{"formula": "NaErS2(10-14) [R-3m]/PbClF(001) [P4/nmm] junction", "xc": "r2SCAN+rVV10", "work of separation [J m⁻²]": 0.757, "minimum atom–atom distance between film and substrate [Å]": 2.65, "interface dipole [eV]": -0.670}
{"formula": "Cr(100) [Im-3m]/WSi2(001) [I4/mmm] junction", "xc": "r2SCAN+rVV10", "work of separation [J m⁻²]": 4.03, "minimum atom–atom distance between film and substrate [Å]": 2.29, "ΔΦ (Cr relative to WSi2) [eV]": -0.804}
{"formula": "Cu3TaSe4(110) [P-43m]/Bi2MoO6(100) [Pca21] junction", "xc": "r2SCAN+rVV10", "work of separation [J m⁻²]": 0.776, "minimum atom–atom distance between film and substrate [Å]": 1.92, "interface dipole [eV]": -0.0154}
{"formula": "Li(110) coating on TaC(110) (rock salt type)", "xc": "r2SCAN+rVV10", "work of separation [J m⁻²]": 2.85, "work of adhesion (capped at twice the metal surface energy) [J m⁻²]": 1.10, "wetting angle θ [deg]": 0, "interface distance d_int [Å]": 1.78}
{"formula": "Fm-3m Al(111) on P63/mmc Hf2S(0001)", "xc": "r2SCAN+rVV10", "work of separation [J m⁻²]": 3.36, "minimum atom–atom distance between film and substrate [Å]": 2.74, "ΔΦ (Al relative to Hf2S) [eV]": -0.378}
{"formula": "R-3m Ba3Nb2O8(01-12) on I41/a CaMoO4(101)", "xc": "r2SCAN+rVV10", "work of separation [J m⁻²]": 1.02, "minimum atom–atom distance between film and substrate [Å]": 2.19, "interface dipole [eV]": -0.161}
{"formula": "I4/mmm Bi2O2Te(112) on P63/mmc WSe2(0001)", "xc": "r2SCAN+rVV10", "work of separation [J m⁻²]": 0.378, "minimum atom–atom distance between film and substrate [Å]": 3.40, "interface dipole [eV]": -0.0176}
{"formula": "GeTe(110) [Fm-3m]/CuGaS2(110) [I-42d] junction", "xc": "r2SCAN+rVV10", "work of separation [J m⁻²]": 0.434, "minimum atom–atom distance between film and substrate [Å]": 2.44, "interface dipole [eV]": -0.473}
{"formula": "V2GaC(0001) [P63/mmc]/TiN(100) [Fm-3m] junction", "xc": "r2SCAN+rVV10", "work of separation [J m⁻²]": 3.03, "minimum atom–atom distance between film and substrate [Å]": 2.04, "ΔΦ (V2GaC relative to TiN) [eV]": 1.97}
{"formula": "Pb(110) [Fm-3m]/CoO(100) [Fm-3m] junction", "xc": "r2SCAN+rVV10", "remark": "this method failed a lab check: work of separation", "work of separation [J m⁻²]": 0.684}
{"formula": "CaSO4(001) [Cmcm]/Ge4As2Te7(0001) [R-3m] junction, coincidence cell 2", "xc": "r2SCAN+rVV10", "work of separation [J m⁻²]": 0.248, "minimum atom–atom distance between film and substrate [Å]": 3.17, "interface dipole [eV]": -0.0539}
{"formula": "Ba2ZnAs2(110) [Ibam]/GdNbO4(22-1) [C2/c] junction, coincidence cell 2", "xc": "r2SCAN+rVV10", "work of separation [J m⁻²]": 0.720, "minimum atom–atom distance between film and substrate [Å]": 2.64, "interface dipole [eV]": -1.14}
{"formula": "TiGe2(010) [Fddd]/RhF3(0001) [R-3c] junction", "xc": "r2SCAN+rVV10", "remark": "this method failed a lab check: work of separation", "work of separation [J m⁻²]": 3.10}
{"formula": "Cu3Au(100) [Pm-3m]/Sr2Si(001) [Pnma] junction, coincidence cell 2", "xc": "r2SCAN+rVV10", "remark": "this method failed a lab check: work of separation", "work of separation [J m⁻²]": 1.85}
{"formula": "CuAl(001) [C2/m]/TiAlN2(001) [P4/mmm] [rock salt (100)] junction", "xc": "r2SCAN+rVV10", "work of separation [J m⁻²]": 2.94, "minimum atom–atom distance between film and substrate [Å]": 2.01, "ΔΦ (CuAl relative to TiAlN2) [eV]": 2.82}
{"formula": "Ti2O(10-10) [P-3m1]/PbBrF(001) [P4/nmm] junction", "xc": "r2SCAN+rVV10", "remark": "this method failed a lab check: work of separation", "work of separation [J m⁻²]": 1.65}
{"formula": "RbYS2(10-14) [R-3m]/MoO3(100) [Pnma] junction", "xc": "r2SCAN+rVV10", "work of separation [J m⁻²]": 0.434, "minimum atom–atom distance between film and substrate [Å]": 2.49, "interface dipole [eV]": -1.74}
{"formula": "NaHoS2(0001) [R-3m]/Al2O3(100) [C2/m] junction, coincidence cell 2", "xc": "r2SCAN+rVV10", "work of separation [J m⁻²]": 0.325, "minimum atom–atom distance between film and substrate [Å]": 2.38, "interface dipole [eV]": -0.440}
{"formula": "InP(110) [F-43m]/NdAlO3(10-14) [R-3c] junction, coincidence cell 2", "xc": "r2SCAN+rVV10", "work of separation [J m⁻²]": 0.946, "minimum atom–atom distance between film and substrate [Å]": 2.15, "interface dipole [eV]": 0.499}
{"formula": "VRh3(110) [Pm-3m]/Lu2WO6(001) [P2/c] junction", "xc": "r2SCAN+rVV10", "remark": "this method failed a lab check: work of separation", "work of separation [J m⁻²]": 2.90}
{"formula": "TiAl(001) [P4/mmm]/Lu2O3(100) [Ia-3] junction", "xc": "r2SCAN+rVV10", "remark": "this method failed a lab check: work of separation", "work of separation [J m⁻²]": 1.99}
{"formula": "BaTiO3(100) [Amm2]/MoSe2(0001) [P63/mmc] junction", "xc": "r2SCAN+rVV10", "work of separation [J m⁻²]": 0.521, "minimum atom–atom distance between film and substrate [Å]": 2.98}
{"formula": "P63/mmc BN(0001) on I-42d CuAlS2(110), fit 2", "xc": "r2SCAN+rVV10", "work of separation [J m⁻²]": 0.257, "minimum atom–atom distance between film and substrate [Å]": 3.21, "interface dipole [eV]": -0.166}
{"formula": "Fddd TiGe2(010) on I4/mmm In(101)", "xc": "r2SCAN+rVV10", "work of separation [J m⁻²]": 1.43, "minimum atom–atom distance between film and substrate [Å]": 2.76, "ΔΦ (TiGe2 relative to In) [eV]": 0.643}